Computed values

DFT (r2SCAN) gives the IDB* inversion domain boundary on (11-20) in zinc sulfide (ZnS) (P6<sub>3</sub>mc) (after sliding sideways from the ideal structure) an expansion normal to the fault plane of 0.091 Å. DFT (r2SCAN) predicts that the coherent twin boundary on (111) in SiC (F-43m) (a rotation twin, with 2×10²⁰ free holes per cm³) has an expansion normal to the fault plane of 0.009 Å. DFT (r2SCAN) gives the (111) intrinsic stacking fault in boron arsenide (BAs) (F-43m) an expansion normal to the fault plane of 0.046 Å and an electron potential-energy step across the fault, towards the cation face of -0.059 eV. DFT (r2SCAN) gives the (110) antiphase boundary in Ru-Ti compound RuTi (Pm-3m) (with a shift of 1/2[1-11]) (remark: rough) an expansion normal to the fault plane of 0.12 Å.